When monoclinic GeSi2N4 (Pm) (+1.5% strain along [100], no Poisson relaxation) is calculated with PBE (remark: doubtful), the harmonic mean of the directional hole effective masses is 1.281 mₑ and the total energy per atom referenced to zero strain is 2.586 meV atom⁻¹. We ran r2SCAN+D4 on 6H-SiC (P63mc) (+2.4% biaxial strain in the (11-20) plane) and found that its harmonic mean of the directional hole effective masses is 0.608 mₑ. When unstrained SiC (6H, P63mc) is measured, the hole mass is 1 m_e (single overall value). We ran PBEsol on monoclinic YInAlN3 (C2/m) and found that its harmonic mean of the directional hole effective masses is 0.629 mₑ. When trigonal GeBi4Te7 (P-3m1) (ε_biax = +3% in the (0001) plane, all other strains zero) is calculated with rev-vdW-DF2, the harmonic mean of the directional hole effective masses is 0.134 mₑ, the total energy per atom referenced to zero strain is 15.33 meV atom⁻¹ and the mean in-plane stress σ_∥ (positive = tensile) is 2.349 GPa. When rhombohedral ordered AsSbS1.5Se1.5 (R3m) (pressure: 1 GPa) is calculated with r²SCAN, the harmonic mean of the directional hole effective masses is 0.412 mₑ. When orthorhombic Sr2ZrSnO6 (Amm2) is calculated with PBE (remark: doubtful), the harmonic mean of the directional hole effective masses is 1.405 mₑ. When rhombohedral BiAlO3 (R3m) (ε_biax = +3% in the (0001) plane, all other strains zero) is calculated with PBE+D3(BJ), the harmonic mean of the directional hole effective masses is 1.411 mₑ, the total energy per atom referenced to zero strain is 21.13 meV atom⁻¹ and the mean in-plane stress σ_∥ (positive = tensile) is 9.793 GPa. When monoclinic ordered RbKSe1.5S1.5 (Cm) is calculated with PBE+D3(BJ), the harmonic mean of the directional hole effective masses is 1.919 mₑ. We ran LAK on monoclinic Na3PS2Se2 (P2_1) and found that its harmonic mean of the directional hole effective masses is 0.907 mₑ. We ran PBE on an ultrathin sheet of Sn2GeSe6 (strained +1.5% along both in-plane axes) and found that its harmonic mean of the directional hole effective masses is 0.328 mₑ, its total energy per atom referenced to zero strain is 4.604 meV atom⁻¹ and its average in-plane stress σ_2D (+ tensile, − compressive) is 1.123 N/m. We ran PW91 on orthorhombic SnSi2O6 (C222) (remark: doubtful) and found that its harmonic mean of the directional hole effective masses is 1.957 mₑ. When Zn2SeTe (Pm) (-1.5% biaxial strain in the (001) plane) is calculated with PBEsol, the harmonic mean of the directional hole effective masses is 0.201 mₑ, the total energy per atom referenced to zero strain is 4.668 meV atom⁻¹ and the mean in-plane stress σ_∥ (positive = tensile) is -1.834 GPa. When tetragonal ordered Hf0.5Ti0.5O2 (I-4m2) (-1.2% isotropic strain within the (001) plane) is calculated with r²SCAN, the harmonic mean of the directional hole effective masses is 2.817 mₑ. We ran PBEsol on monoclinic ordered Ga1.5Al0.5O3 (Cm) (-1% isotropic strain within the (001) plane) and found that its harmonic mean of the directional hole effective masses is 2.886 mₑ, its total energy per atom referenced to zero strain is 2.309 meV atom⁻¹ and its mean in-plane stress σ_∥ (positive = tensile) is -3.253 GPa. We ran LDA on ScTlMo2O8 (P-3m1) (+2.4% uniaxial strain along [0001]) (remark: doubtful) and found that its harmonic mean of the directional hole effective masses is 2.656 mₑ. We ran optB88-vdW on W2Se3Te (P3m1) and found that its harmonic mean of the directional hole effective masses is 1.029 mₑ.